- complex of one oxygen vacancy and 2 hydrogen atoms near the interface of orthorhombic-phase HfO₂(100) on amorphous SiO₂, at a depth of 0.7 Å in orthorhombic HfO₂, measured from interface 1: HISS (remark: one site in one model; the passivant doesn't stay bonded at the defect; its depth differs with its charge; the same calculation in HSE06 missed its lab check) (+4/+2) charge transition level above the VBM of orthorhombic HfO₂ 3.07 eV
- V_O near the interface of orthorhombic HfO₂ with its (100) face on amorphous Al₂O₃, 0.1 Å from interface 2 on the o-HfO₂ side, site with 1 Al and 2 Hf neighbours: DFT-HSE06 (remark: one site in one model; a metastable level; includes a wider rearrangement of the stack; this method missed its lab check) (-1/-2) charge transition level above the VBM of orthorhombic HfO₂ 5.34 eV, (-1/-2) charge transition level relative to the o-HfO₂ CBM, measured downward 0.69 eV, defect level (-1/-2) above EV of a-Al₂O₃ 4.85 eV, trap depth below the conduction band of amorphous Al₂O₃, -1/-2 transition 0.59 eV